{"formula": "all-amorphous Al2O3-on-In3GaZn2O8 stack", "case": "Zn atom (bonded to 4 O at 1.93 to 2.02 Å; 3.1 Å from the defect's centre; 0.5 Å into the amorphous In3GaZn2O8 from the interface) at an O vacancy with added NH (charge +6; 0.6 Å into the amorphous In3GaZn2O8 from the interface) in a stack", "xc": "HSE06 ΔSCF", "remark": "atoms' shifts narrowly missed their lab check; one small model of the interface; includes a wider rearrangement of the stack; an unsure alignment; atoms move off their sites; the passivant doesn't stay bonded at the defect", "Zn 2p chemical shift relative to the same atom in the absence of the defect [eV]": 1.58}
{"formula": "(2×1)-reconstructed Ge(100) surface with each dimer atom capped by one H", "case": "surface Ge atom (bonded to H and 2 Ge, and to O of the adsorbate; level with the adsorbate-free surface's top heavy atom) beside reacted RuO4 (split into GeHO3Ru (with GeH from the slab, on Ge) and O (on Ge)), adsorbate coverage of 0.78 per nm²", "xc": "PBEsol ΔSCF on r²SCAN+rVV10 geometries", "remark": "its lab check passed, but had no case like this; a 3p hole stands in for the 3d one; other products may be lower", "Ge 3d5/2 BE (vs. E_vac of the adsorbate-free surface, one-point calibration to experiment) [eV]": 34.16, "Ge 3d5/2 chemical shift referenced to the substrate's own Ge 3d5/2 line [eV]": 0.45}
{"formula": "Si(100)-(2×1), with one H on each dimer atom", "case": "band of the C-H stretch of CH bonded to two C and Si (one mode per cell) at the reacting site after the step Si-H* + CoCp2 → Si-C5H5* + CoH(C5H5), 1.2 nm² cell", "xc": "PBEsol", "remark": "not checked against measurements; the product may have lower forms; rough, from few k-points", "IIR per cell (in-plane, x + y) [km/mol]": 6.4}
{"formula": "a-InGaZnO (In:Ga:Zn = 4:1:1)", "case": "In atom (bonded to 5 O; 2.96 Å from the defect) at an O vacancy holding one H (charge +1; as H on metal; the missing O was bonded to 3 In; nearest metals In at 2.1 Å, In at 2.2 Å, In at 2.2 Å, In at 3.0 Å and In at 3.5 Å)", "xc": "r2SCAN", "remark": "such values missed their lab check, which had only other elements; a learned potential made the glass", "¹¹⁵In C_Q [MHz]": -165, "η (EFG)": 0.30}
{"formula": "ZrO2:(Y,H) in the polar Pca2₁ phase, 6.25% cation-site Y and 3.12% anion-site H", "case": "fully relaxed at zero stress, one Zr30Y2O62H2 special quasirandom structure, uniform switching path that exchanges the polar and spacer layers", "xc": "PBEsol", "remark": "not checked against measurements", "energy offset of the reversed-polarization state from the starting state, without dopant migration [meV per formula unit]": 22.9, "½ΔP on switching, c-axis component [μC/cm²]": 51.3}
{"formula": "Al(N(CH3)2)3 adsorbed on Al-terminated RuAl(100) precovered with 1.9 dmbd per nm²", "case": "1.61 nm² cell, dmbd: 2,3-dimethylbutadiene", "xc": "optB88-vdW//rev-vdW-DF2", "remark": "the same calculation in rev-vdW-DF2 missed its lab check on clean surfaces", "adsorption energy E_ads (negative = bound) [eV]": -0.96}
{"formula": "reaction Rh(CH2CHCH2)* → Rh* + CH2CHCH2* on Al/Rh-terminated RhAl(110) precovered with 3.0 I per nm²", "case": "slab area 1.01 × 10⁻¹⁴ cm² per cell", "xc": "r²SCAN+rVV10//rev-vdW-DF2", "remark": "the same calculation in rev-vdW-DF2 missed its lab check on clean surfaces' barriers; DFT didn't follow the whole path", "activation barrier relative to the adsorbed reactant [eV]": 1.33, "Ea of the reverse step, with the products adsorbed apart as the reference [eV]": 1.03, "change in transition-state energy from the clean surface, with both energies relative to the gas [eV]": -0.32}
{"formula": "hydroxylated monoclinic HfO2(001), with 7.6 bridging OH per nm²", "case": "surface O atom (bonded to H and 2 Hf, and to Zn of the adsorbate; 0.2 Å above the adsorbate-free surface's top heavy atom) beside the adsorbed product of the step O-H* + ZnEt2 → O-ZnEt* + C2H6, coverage 0.95 per nm²", "xc": "PBEsol ΔSCF on r²SCAN+rVV10 geometries", "remark": "its lab check passed, but had no case like this; the product may have lower forms", "O 1s BE (vs. E_vac of the adsorbate-free surface, one-point calibration to experiment) [eV]": 536.97, "O 1s chemical shift referenced to the substrate's own O 1s line [eV]": 1.56}